r2SCAN+rVV10 predicts that Ba$_{2}$ZnCoO$_{2}$Te$_{2}$ (P3m1, no. 156) has an average Bader charge of Ba of 1.49 e, an average Bader charge of Zn of 0.78 e, an average Bader charge of Co of 0.74 e, an average Bader charge of O of -1.35 e and an average Bader charge of Te of -0.91 e. r²SCAN predicts that BaRuInGa$_{2}$ (P4/mmm, no. 123) has an average Bader charge of Ba of 1.10 e, an average Bader charge of Ru of -1.02 e, an average Bader charge of In of -0.02 e and an average Bader charge of Ga of -0.03 e. r²SCAN gives Zr2TiNbN (P4/mmm) an average Bader charge of Zr of 1.08 e, an average Bader charge of Ti of 0.98 e, an average Bader charge of Nb of -1.16 e and an average Bader charge of N of -1.98 e. r²SCAN gives SmZnSn (P6$_{3}$/mmc, no. 194) an average Bader charge of Sm of 1.46 e, an average Bader charge of Zn of -0.38 e and an average Bader charge of Sn of -1.08 e. r²SCAN predicts that RhIrPt$_{6}$ (C2/m, no. 12) has an average Bader charge of Rh of 0.29 e, an average Bader charge of Ir of 0.18 e and an average Bader charge of Pt of -0.08 e. r²SCAN predicts that BaCuZn$_{3}$ (Cmcm, no. 63) has an average Bader charge of Ba of 1.05 e, an average Bader charge of Cu of -0.34 e and an average Bader charge of Zn of -0.24 e. r2SCAN+rVV10 gives ordered Rb$_{1.5}$K$_{0.5}$InI$_{3}$ (C2/m, no. 12) an average Bader charge of Rb of 0.82 e, an average Bader charge of K of 0.83 e, an average Bader charge of In of 0.64 e and an average Bader charge of I of -0.76 e. r2SCAN+rVV10 gives KHg2RuCl8 (P-1) an average Bader charge of K of 0.88 e, an average Bader charge of Hg of 0.91 e, an average Bader charge of Ru of 1.25 e and an average Bader charge of Cl of -0.49 e. r²SCAN gives SrYPd$_{2}$Al$_{4}$ (Amm2, no. 38) an average Bader charge of Sr of 1.30 e, an average Bader charge of Y of 1.65 e, an average Bader charge of Pd of -3.16 e and an average Bader charge of Al of 0.84 e. r²SCAN predicts that YCo$_{4}$In (F$\bar{4}$3m, no. 216) has an average Bader charge of Y of 1.54 e, an average Bader charge of Co of -0.40 e and an average Bader charge of In of 0.04 e. r²SCAN gives MgMnPt$_{6}$ (P4/mmm, no. 123) an average Bader charge of Mg of 1.66 e, an average Bader charge of Mn of 1.13 e and an average Bader charge of Pt of -0.47 e. r2SCAN+rVV10 predicts that C$_{5}$H$_{4}$O$_{2}$N$_{2}$ (P2$_{1}$, no. 4) has an average Bader charge of C of 0.79 e, an average Bader charge of H of 0.27 e, an average Bader charge of O of -1.23 e and an average Bader charge of N of -1.28 e. r2SCAN+rVV10 predicts that RbHI$_{3}$ (C2/m, no. 12) has an average Bader charge of Rb of 0.84 e, an average Bader charge of H of 0.04 e and an average Bader charge of I of -0.29 e. r2SCAN+rVV10 gives ordered CsYTe$_{1.5}$Se$_{0.5}$ (P3m1, no. 156) an average Bader charge of Cs of 0.75 e, an average Bader charge of Y of 1.91 e, an average Bader charge of Te of -1.31 e and an average Bader charge of Se of -1.40 e. r²SCAN gives Sr3Ru4Sn4 (I-43m) an average Bader charge of Sr of 1.36 e, an average Bader charge of Ru of -0.69 e and an average Bader charge of Sn of -0.33 e. r²SCAN predicts that La$_{5}$PtIn$_{2}$ (Pbam, no. 55) has an average Bader charge of La of 1.15 e, an average Bader charge of Pt of -2.21 e and an average Bader charge of In of -1.78 e. r²SCAN predicts that LaNiPt$_{2}$ (R$\bar{3}$m, no. 166) has an average Bader charge of La of 1.55 e, an average Bader charge of Ni of 0.07 e and an average Bader charge of Pt of -0.81 e. r²SCAN gives CsCl-type LuHg (Pm-3m) an average Bader charge of Lu of 1.60 e and an average Bader charge of Hg of -1.60 e. r2SCAN+rVV10 predicts that MnTa2Te6 (C2/m) has an average Bader charge of Mn of 0.83 e, an average Bader charge of Ta of 1.19 e and an average Bader charge of Te of -0.54 e. r²SCAN gives YNi$_{2}$Sn$_{2}$ (P4/nmm, no. 129) an average Bader charge of Y of 1.73 e, an average Bader charge of Ni of -0.68 e and an average Bader charge of Sn of -0.19 e. r2SCAN+U gives MnIn$_{2}$TeO$_{8}$ (Cmmm, no. 65) an average Bader charge of Mn of 2.05 e, an average Bader charge of In of 2.04 e, an average Bader charge of Te of 3.43 e and an average Bader charge of O of -1.20 e. r2SCAN+rVV10 predicts that KAc$_{5}$S$_{8}$ (I$\bar{4}$, no. 82) has an average Bader charge of K of 0.79 e, an average Bader charge of Ac of 2.05 e and an average Bader charge of S of -1.38 e. r²SCAN gives Cs2TcOF5 (I4mm) an average Bader charge of Cs of 0.94 e, an average Bader charge of Tc of 2.51 e, an average Bader charge of O of -0.85 e and an average Bader charge of F of -0.71 e. r2SCAN+rVV10 gives Ca$_{12}$P$_{6}$N (R$\bar{3}$, no. 148) an average Bader charge of Ca of 1.35 e, an average Bader charge of P of -2.33 e and an average Bader charge of N of -2.17 e.